DFT results

Q: What does PBEsol, with HSE06's band energies give for MgBe3Te4 (I-42m) (carriers: holes)?
A: The hole mobility along the highest-mobility axis (full matrix elements) is 220 cm²/Vs, the ab-plane hole mobility μ_h for tetragonal, trigonal or hexagonal symmetry is 220 cm²/Vs, the c-axis hole mobility (tetragonal, trigonal or hexagonal crystal) is 200 cm²/Vs, the p-type weighted mobility μ_p(m_d*/m_0)^(3/2) is 78 cm²/Vs, the hole transport relaxation time τ_h is 66 fs and the magnitude of the thermoelectric power α for hole doping of 10¹⁸ cm⁻³ within that model is 380 μV/K.

Task: estimate the r²SCAN result for Dy2LuPbB (P4/mmm).
Answer: mean atomic volume 24.7 Å³/atom